Formula  System  Method  Remark  Result
amorphous In-Zn oxide (In:Zn = 2:1)  In atom (bonded to 5 O at 2.05 to 2.13 Å), defect-free, quenched sample 1  LAK on r²SCAN geometries  such values missed their lab check, which had only other elements; a learned potential made the glass  ¹¹⁵In quadrupolar coupling constant C_Q 295 MHz
amorphous In-Ga-Zn-O (In:Ga:Zn = 4:1:1)  In atom (bonded to 6 O at 2.08 to 2.41 Å), quenched sample no. 3, free of defects  HSE06 on r²SCAN geometries  such values missed their lab check, which had only other elements; a learned potential made the glass  ¹¹⁵In quadrupolar coupling constant C_Q -134 MHz
a-InGaO (In:Ga = 2:1)  In atom (bonded to 5 O; 2.90 Å from the defect) at interstitial H (charge +1; as a hydroxyl; nearest metals Ga at 2.5 Å, Ga at 2.6 Å, In at 2.7 Å, In at 2.8 Å and In at 2.9 Å)  LAK on r²SCAN geometries  such values missed their lab check, which had only other elements; a learned potential made the glass  ¹¹⁵In quadrupolar coupling constant C_Q 266 MHz
amorphous In-Ga-Zn-O (In:Ga:Zn = 5:1:6)  In atom (bonded to 4 O at 2.05 to 2.12 Å), quenched sample no. 4, free of defects  r²SCAN with semicore states  such values missed their lab check, which had only other elements; a learned potential made the glass  ¹¹⁵In quadrupolar coupling constant C_Q 199 MHz
amorphous InGaZnO4 of low density (4.75 g/cm³)  In atom (bonded to 5 O; 3.68 Å from the defect) at an O vacancy (charge 0; the missing O was bonded to 3 In; nearest metals In at 1.7 Å, In at 1.9 Å, In at 2.0 Å, Zn at 3.1 Å and Zn at 3.4 Å)  LAK on r²SCAN geometries  such values missed their lab check, which had only other elements; a learned potential made the glass  ¹¹⁵In quadrupolar coupling constant C_Q 395 MHz
amorphous In-Ga-Zn-O (In:Ga:Zn = 1:1:4)  In atom (bonded to 5 O and 1 H; to 6 O without the defect; 1.93 Å from the defect) at an O vacancy holding one H (charge +1; as H on metal; the missing O was bonded to 1 In and 2 Zn; nearest metals Zn at 1.8 Å, In at 2.0 Å, Zn at 3.0 Å, Zn at 3.1 Å and Ga at 3.1 Å)  r2SCAN  such values missed their lab check, which had only other elements; a learned potential made the glass  ¹¹⁵In quadrupolar coupling constant C_Q 79 MHz; EFG tensor asymmetry 0.80
amorphous In-Ga-Zn-O (In:Ga:Zn = 10:1:1)  In atom (bonded to 5 O; 2.86 Å from the defect) at interstitial H (charge +1; as a hydroxyl; nearest metals Zn at 2.4 Å, In at 2.6 Å, Ga at 2.6 Å, In at 2.7 Å and In at 2.8 Å)  HSE06 on r²SCAN geometries  such values missed their lab check, which had only other elements; a learned potential made the glass  ¹¹⁵In quadrupolar coupling constant C_Q 253 MHz
amorphous In-Ga-Zn-O (In:Ga:Zn = 3:2:1)  In atom (bonded to 6 O at 2.08 to 2.42 Å), quenched sample no. 1, free of defects  r²SCAN with semicore states  such values missed their lab check, which had only other elements; a learned potential made the glass  ¹¹⁵In quadrupolar coupling constant C_Q -174 MHz
a-InZnO (In:Zn = 5:1)  In atom (bonded to 6 O at 2.12 to 2.28 Å), quenched sample no. 2, free of defects  HSE06 on r²SCAN geometries  such values missed their lab check, which had only other elements; a learned potential made the glass  ¹¹⁵In quadrupolar coupling constant C_Q 204 MHz
In2O3 in the amorphous phase  In atom (bonded to 5 O at 2.06 to 2.24 Å), quenched sample no. 2, free of defects  r²SCAN with semicore states  such values missed their lab check, which had only other elements; a learned potential made the glass  ¹¹⁵In quadrupolar coupling constant C_Q 200 MHz
amorphous In-Ga-Zn oxide (In:Ga:Zn = 4:2:3)  In atom (bonded to 6 O; 3.47 Å from the defect) at interstitial H (charge -1; as a hydroxyl; nearest metals In at 2.6 Å, In at 2.8 Å, Zn at 2.8 Å, In at 2.9 Å and Zn at 3.0 Å)  r2SCAN  such values missed their lab check, which had only other elements; a learned potential made the glass; it may ionize in a larger cell; metals trap two of the electrons, and in HSE06 such forms are almost never as stable as charge +1  ¹¹⁵In quadrupolar coupling constant C_Q -197 MHz; EFG tensor asymmetry 0.53
amorphous In-Ga-Zn-O (In:Ga:Zn = 1:4:1)  In atom (bonded to 6 O; 3.94 Å from the defect) at interstitial H (charge +1; as a hydroxyl; nearest metals Ga at 2.4 Å, Ga at 2.5 Å, Ga at 2.6 Å, Ga at 2.6 Å and In at 2.7 Å)  r2SCAN  such values missed their lab check, which had only other elements; a learned potential made the glass; the sign means little, as η is near 1  ¹¹⁵In quadrupolar coupling constant C_Q 179 MHz; EFG tensor asymmetry 0.98
amorphous In-Ga-Zn-O (In:Ga:Zn = 1:2:1)  In atom (bonded to 6 O at 2.06 to 2.61 Å), quenched sample no. 1, free of defects  HSE06 on r²SCAN geometries  such values missed their lab check, which had only other elements; a learned potential made the glass  ¹¹⁵In quadrupolar coupling constant C_Q 238 MHz
amorphous In-Ga oxide (In:Ga = 1:1)  In atom (bonded to 6 O; 3.81 Å from the defect) at an O vacancy (charge +2; the missing O was bonded to 2 In and 1 Ga; nearest metals In at 2.1 Å, In at 2.4 Å, Ga at 2.6 Å, Ga at 3.6 Å and In at 3.7 Å)  LAK on r²SCAN geometries  such values missed their lab check, which had only other elements; a learned potential made the glass; includes a lasting rearrangement of the glass  ¹¹⁵In quadrupolar coupling constant C_Q -277 MHz
amorphous In-Ga-Zn oxide (In:Ga:Zn = 3:1:1)  In atom (bonded to 5 O; to 6 O without the defect; 2.45 Å from the defect) at an O vacancy (charge 0; the missing O was bonded to 3 In and 1 Ga; nearest metals In at 2.1 Å, In at 2.1 Å, Ga at 2.2 Å, In at 2.4 Å and In at 2.6 Å)  LAK on r²SCAN geometries  such values missed their lab check, which had only other elements; a learned potential made the glass; it may ionize in a larger cell  ¹¹⁵In quadrupolar coupling constant C_Q 178 MHz
a-InGaO (In:Ga = 3:1)  In atom (neighbours O at 2.02, 2.11, 2.11 and 2.19 Å; nearest metal Ga at 3.07 Å; 2.5 Å from the defect) at an O vacancy (charge +2; the missing O was bonded to 3 In; nearest metals In at 2.3 Å, In at 2.5 Å, In at 2.6 Å, In at 2.6 Å and Ga at 3.5 Å)  LAK on r²SCAN geometries  such values missed their lab check, which had only other elements; a learned potential made the glass  ¹¹⁵In quadrupolar coupling constant C_Q 236 MHz; EFG tensor asymmetry 0.77